Calculated properties

[GGA-PBEsol] cubic BAs (F-43m): highest zone-centre vibration of the computed cell = 728.5 cm⁻¹
[GGA-PBEsol] rock-salt RbH (Fm-3m): highest zone-centre vibration of the computed cell = 579.1 cm⁻¹, Poisson's ratio (Hill average) = 0.206, longitudinal speed of sound in a polycrystal = 2.990 km/s, transverse speed of sound in a polycrystal = 1.819 km/s, elastic Debye temperature = 201.9 K
[PET-OMAD-S (machine-learned potential)] Ni2RuGa3 (P-3m1): highest zone-centre vibration of the computed cell = 243.0 cm⁻¹
[GGA-PBEsol] B1 CaS: highest zone-centre vibration of the computed cell = 252.7 cm⁻¹